With MEAM (force field), we obtain for a (10-11)-oriented surface of PdNi4 (R-3m) (6.7 Å film) a surface energy of 1.8 J/m2.
With PBE+D3(BJ), we obtain for a (100)-oriented surface of BaBiO2Br (I4mm) (4.1 Å film) a surface energy of 0.6 J/m2.
With DFT (PBEsol), we obtain for a (010)-oriented surface of TiW7 (Cmmm) (8.9 Å film) a surface energy of 3.4 J/m2.
With r2SCAN meta-GGA, we obtain for a (001)-oriented surface of cobalt diphosphide (P21/c) (10.2 Å film) a surface energy of 1.4 J/m2.
With PET-MAD-S 1.6 (machine-learned potential), we obtain for a (0001)-oriented surface of phenacite-type germanium(IV) nitride (4.6 Å film) a surface energy of 2.3 J/m2.
Calculations on the (010) surface of ZrTiSiGe (P21/m) (7.4 Å film) with revPBE (remark: doubtful: it includes the strain energy of another functional's geometry) yield a surface energy of 1.5 J/m2.
Calculations on a (110)-oriented surface of MgPb (P4/mmm) (13.1 Å film) with DFT-LDA yield a surface energy of 0.6 J/m2.
With DFT (PBE), we obtain for the (001) surface of PdAs2 (Pa-3) (6.0 Å film) (remark: doubtful: it includes the strain energy of another functional's geometry) a surface energy of 0.8 J/m2.
With PET-MAD-S 1.6 (machine-learned potential), we obtain for a (11-20)-oriented surface of GaAl2As3 (P3m1) (6.0 Å film) a surface energy of 0.8 J/m2.
Calculations on the (111) surface of Ag (Fm-3m) (12.0 Å film) with DFT-LDA yield a surface energy of 1.4 J/m2. Experiment gives Ag (Fm-3m) a mean surface energy of 1.12 J/m² (polycrystal).
With r2SCAN meta-GGA, we obtain for the (110) surface of TaVC2 (P4/mmm) (4.3 Å film) (remark: doubtful: it includes the strain energy of another functional's geometry) a surface energy of 1.6 J/m2.
With PBE+D4, we obtain for a (11-20)-oriented surface of CdZnTe2 (P3m1) (8.8 Å film) (remark: doubtful: it includes the strain energy of another functional's geometry) a surface energy of 0.3 J/m2.